## TaCo2P2 (#164), with the lattice vectors of ZrCo2P2
DFT (r2SCAN) results
resistivity times mean free path, ρλ (along c): 11.62 10⁻¹⁶ Ω m²

## RuPt3Cu2Al6 (I4mm)
HISS results
density of states within about 0.4 eV of the Fermi level: 0.213 states/eV per atom

## Pb5SnTe6 (#12)
DFT (PBEsol) results
remark: doubtful
mean electron mass: 0.12 m_e

## CdCu (#187)
RPA@r2SCAN results
energy of formation: 0.07 eV/atom

## CdTiWO6 (#149)
PET-OMAD-S+D3(BJ) (machine-learned potential) results
lowest optical phonon at the zone centre (negative if imaginary): -68.33 cm⁻¹

## ordered InSe0.5S0.5 (#156)
rev-vdW-DF2 results
lowest optical phonon at the zone centre (negative if imaginary): 25.36 cm⁻¹

## Ca2Co3Pt (#166)
DFT-LDA results
net moment: 0.36 μB/atom

## Hf4CN (#65)
hybrid DFT (HSE06) results
calculated band gap: 0.00 eV